r2SCAN, without spin-orbit coupling, over all directions gives NH4LiSeO4 in Pna21 an average electron effective mass of 0.66 mₑ.
HSE06 with spin-orbit coupling where it matters, over all directions predicts that NaLiCa4Sb2O2 in P-4m2 has an average electron effective mass of 0.35 mₑ.
HSE06 with spin-orbit coupling where it matters, over all directions predicts that DyAgSe2 (dysprosium silver selenide) in I4_1md (remark: without spin-orbit coupling) has an average electron effective mass of 0.22 mₑ.
HSE06 with spin-orbit coupling where it matters, over all directions gives Zr2NbTe7 (zirconium niobium telluride) in I4/mmm (carriers: electrons) an average electron effective mass of 0.44 mₑ.
HSE06 with spin-orbit coupling where it matters, over all directions predicts that Be3Sn2P4Se in I-4m2 has an average electron effective mass of 0.50 mₑ.
r2SCAN, without spin-orbit coupling, over all directions predicts that Cd3ZnS4 (cadmium zinc sulfide) in I-42m has an average electron effective mass of 0.17 mₑ.
In experiments on Sb2Se3 (Pnma), the electron mass is 2.2 m_e. HSE06 with spin-orbit coupling where it matters, over all directions gives orthorhombic Sb2Se3 (carriers: electrons) an average electron effective mass of 0.38 mₑ.
r2SCAN, without spin-orbit coupling, over all directions gives Hf2(CN2)N2 in P-3m1 an average electron effective mass of 0.90 mₑ.